Calculated properties

Formula & Space group & System & Functional & Result \\
\hline
InAl₃Sb₂P₂ & P3m1, trigonal & - & DD-RSH-CAM & computed smallest direct gap 0.796 eV \\
AuInTe₄ & C2/m, monoclinic & biaxially strained by +3% in the (001) plane, cell otherwise fixed & HSE06 & computed band gap Eg 0.0 eV \\